Calculations on the (010) surface of VMo intermetallic (Pmmn, no. 59) (13.0 Å thick film) with DFT (r2SCAN) yield a computed band-gap energy of 0.00 eV.
With DFT (PBEsol), we obtain for the (100) surface of Pb3SnSe4 (lead tin selenide) (I4/mmm, no. 139) (9.1 Å thick film) a computed band-gap energy of 0.32 eV.
Calculations on the (110) surface of ZrIrCuAl intermetallic (F-43m, no. 216) (8.9 Å thick film) with HSEsol yield a computed band-gap energy of 0.00 eV.
With DFT-LDA, we obtain for Fe1 Ge1 O1 S1 (P2_12_12_1, no. 19) a computed band-gap energy of 0.00 eV.
Calculations on GaAl4P2As3 (R3m) with r²SCAN+SOC yield a computed band-gap energy of 1.49 eV.
Calculations on Rb2CuTaS4 (rubidium copper tantalum sulfide) (Fddd, no. 70) with HSE12s+SOC yield a computed band-gap energy of 3.45 eV.
With DFT (r2SCAN), we obtain for the (110) surface of CaLaS2 (calcium lanthanum sulfide) (P4/mmm, no. 123) (11.5 Å thick film) a computed band-gap energy of 0.00 eV.
Calculations on As1 In2 P1 (11-20) (P-6m2, no. 187) (7.7 Å thick film) with MS-B86bl yield a computed band-gap energy of 0.00 eV.
With HISS, we obtain for Ba3 I2 Si1 (010) (Fddd, no. 70) (6.9 Å thick film) a computed band-gap energy of 0.96 eV.
With HISS, we obtain for a two-dimensional (2D) nanosheet of Br1 H1 I1 Y1 (P6_3mc, no. 186) (4L) a computed band-gap energy of 4.24 eV.
Calculations on the (010) surface of Sc3SbSe2 (C2/c) (5.9 Å film) with hybrid DFT (HSE06) yield a computed band-gap energy of 0.00 eV.
Calculations on ScAgAl intermetallic (P-62c, no. 190) with HISS yield a computed band-gap energy of 0.00 eV.
Calculations on the (001) surface of SrCuInSe3 (P21/m) (17.0 Å film) with hybrid DFT (HSE06) yield a computed band-gap energy of 1.00 eV.
Calculations on As3 Co4 Mg2 P1 (Amm2, no. 38) with hybrid DFT (HSE06) yield a computed band-gap energy of 0.00 eV.
Calculations on Ca1 Ge4 O10 Sr1 (P1, no. 1) with hybrid DFT (HSE06) yield a computed band-gap energy of 4.41 eV.
Calculations on the (100) surface of InAl2Sb3 (indium aluminum antimonide) (C2, no. 5) (6.7 Å thick film) with HSE12 yield a computed band-gap energy of 0.84 eV.